Computed values

compound; symmetry; case; theory; remark; Ev-referenced +1/0 charge-state transition energy at -2% biaxial strain in the (001) plane, most favourable orientation [eV]; Ev-referenced +1/0 charge-state transition energy at +2% biaxial strain in the (001) plane, most favourable orientation [eV]; defect level E(+1/0) − Ev in the most stable orientation, uniaxially stressed along [110] to -1% strain [eV]; defect level E(+1/0) − Ev in the most stable orientation, uniaxially stressed along [110] to +1% strain [eV]
diamond cubic Si; Fd-3m; As on Si's site next to Zn on Si's site, in its lowest form at each charge; HSE06; "the spin is unsure; a charge isn't stable at this strain"; -0.131; -0.170; -0.084; -0.014